Task: estimate the r²SCAN result for ScZrGe₂ (scandium zirconium germanide) [#38].
Answer: DOS at E_F 0.35 per eV per atom

Task: estimate the r²SCAN result for TiPt9Cu2 [P4/mmm].
Answer: E_f -0.41 eV per atom

Task: estimate the r²SCAN result for Zr₂Ti₂GaC₃ (zirconium titanium gallium carbide) [#194].
Answer: principal component of the electric field gradient at the zirconium site -0.30 ×10²¹ V/m², quadrupole asymmetry parameter for zirconium 0.00, magnitude of C_Q(Zr) 1.28 MHz, highest ν_NQR(Zr) 0.385 MHz, principal component of the electric field gradient at the titanium site 1.83 ×10²¹ V/m² and quadrupole asymmetry parameter for titanium 0.00

Task: estimate the r²SCAN result for intermetallic Ta₂Fe [#164] (remark: With all its spins parallel, the crystal lies 11 meV per spin above this order in r2SCAN, which is far more than in the model. So its spins don't follow the model, and none of these values can be relied on).
Answer: average iron spin moment with its induced spin polarisation included 1.21 μ_B

Q: What does r²SCAN give for intermetallic YVFe₁₁ [#44]?
A: The shortest V–Fe bond length is 2.33 Å, the Fe–Fe nearest-neighbor distance is 2.39 Å and the shortest Y–Fe bond length is 3.00 Å.

Task: estimate the r²SCAN result for Ag2 Fe1 Ge1 S4 [#121].
Answer: CBM effective mass 3.90 m_e

Task: estimate the r²SCAN result for Ca₂AlRhO₆ (calcium aluminum rhodium oxide) [#14].
Answer: partial DOS of Ca 3d states at E_F per eV and Ca atom 0.039, partial DOS of Al 3p states at E_F per eV and Al atom 0.029, partial DOS of Rh 4d states at E_F per eV and Rh atom 1.61 and partial DOS of O 2p states at E_F per eV and O atom 0.25

Task: estimate the r²SCAN result for Ag₃Au₄Ge (silver gold germanide) [#139].
Answer: principal component of the electric field gradient at the germanium site 2.80 ×10²¹ V/m², quadrupole asymmetry parameter for germanium 0.00, magnitude of C_Q(Ge) 13.3 MHz and highest ν_NQR(Ge) 2.21 MHz

Q: What does r²SCAN give for TiNbCu₂Si₄ (titanium niobium copper silicide) [#99]?
A: The ε″ (interband, 0.5 eV) is 27, the ε″ (interband, 0.75 eV) is 29, the ε″ (interband, 1 eV) is 25, the ε″ (interband, 1.25 eV) is 27, the ε″ (interband, 1.5 eV) is 27 and the ε″ (interband, 2 eV) is 27.

Q: What does r²SCAN give for CaBi₇Ti₆O₂₄ (calcium bismuth titanium oxide) [#1]?
A: The number of electrons in occupied 6s states per Bi atom is 1.7, the bismuth 6s band centre (filled states only, valence band top at zero) is -8.39 eV, the number of electrons in occupied 6p states per Bi atom is 1.3, the bismuth 6p band centre (filled states only, valence band top at zero) is -3.99 eV, the number of electrons in occupied 3d states per Ti atom is 2.0 and the titanium 3d band centre (filled states only, valence band top at zero) is -3.49 eV.

Task: estimate the r²SCAN result for Rh5Zn2GeB2 [P4/mbm].
Answer: real permittivity ε′ at 633 nm 4.0 and imaginary part of the dielectric constant at a wavelength of 633 nm 20

Task: estimate the r2SCAN+rVV10 result for Cl2 I4 K2 Zr1 [#12].
Answer: shortest Zr–Cl bond length 2.44 Å, shortest Zr–I bond length 2.88 Å and shortest K–Cl bond length 3.21 Å

Task: estimate the r²SCAN result for intermetallic Hf₃Pd₂PtAl₃ [#174].
Answer: mean Bader charge on hafnium atoms 1.68 e, mean Bader charge on palladium atoms -2.81 e, mean Bader charge on platinum atoms -3.09 e and mean Bader charge on aluminum atoms 1.22 e

Q: What does r2SCAN+rVV10 give for chalcopyrite CdSiSb₂?
A: The elastic stiffness constant C11 is 79.1 GPa, the elastic stiffness constant C12 is 40.3 GPa, the elastic stiffness constant C13 is 43.1 GPa, the elastic stiffness constant C33 is 70.9 GPa, the elastic stiffness constant C44 is 35.1 GPa and the elastic stiffness constant C66 is 32.8 GPa.

Q: What does r²SCAN give for intermetallic Ti₆PtAu [#200]?
A: The d ln M/d ln V is 3.76 and the bulk modulus is 153 GPa.

Q: What does r²SCAN give for Hf₂Nb₃Ge₄ (hafnium niobium germanide) [#62]?
A: The bulk elastic modulus is 169 GPa.

Task: estimate the r²SCAN result for intermetallic YCo₂Ga₃ [#63].
Answer: number of electrons in occupied 4p states per Ga atom 2.3 and occupied Ga 4p band center relative to the Fermi level -3.55 eV

Task: estimate the r2SCAN+rVV10 result for Na2MgZnBi2 [Ibam].
Answer: average Bader volume of Na 10.9 Å3, average Bader volume of Mg 7.7 Å3, average Bader volume of Zn 19.7 Å3 and average Bader volume of Bi 55.8 Å3

Q: What does r2SCAN+rVV10 give for Cs1 Cu1 P1 S4 [#140]?
A: The sulfur 3p band centre (filled states only, valence band top at zero) is -3.12 eV.

Q: What does r²SCAN give for intermetallic ScHfAu₂Ga₂ [#187]?
A: The ε″ (interband, 0.5 eV) is 28, the ε″ (interband, 0.75 eV) is 35, the ε″ (interband, 1 eV) is 32, the ε″ (interband, 1.25 eV) is 13, the ε″ (interband, 1.5 eV) is 18 and the ε″ (interband, 2 eV) is 23.

Task: estimate the r²SCAN result for intermetallic Ca₂MgPd₂Ga₅ [#127].
Answer: partial DOS of Ca 3d states at E_F per eV and Ca atom 0.30, partial DOS of Pd 4d states at E_F per eV and Pd atom 0.23, partial DOS of Ga 4s states at E_F per eV and Ga atom 0.076 and partial DOS of Ga 4p states at E_F per eV and Ga atom 0.35

Q: What does r2SCAN+rVV10 give for yttrium sulfide [#15]?
A: The CBM effective mass is 0.54 m_e.

Q: What does r²SCAN give for intermetallic Ca₂IrGa₃ [#166]?
A: The free-carrier plasma energy without interband screening is 5.13 eV, the lowest volume plasmon energy E_p is 14.08 eV, the localised surface plasmon Q factor (−ε_1/ε_2) for 633 nm light is 0.57, the solar energy absorption of an opaque layer is 36 %, the VLT (10 nm film) is 35 % and the width of the energy range where the principal components of Re ε differ in sign is 0.00 eV.

Q: What does r2SCAN+U give for K2 Ni1 O6 P2 [#166]?
A: The magnetic moment is 0.00 μ_B/atom.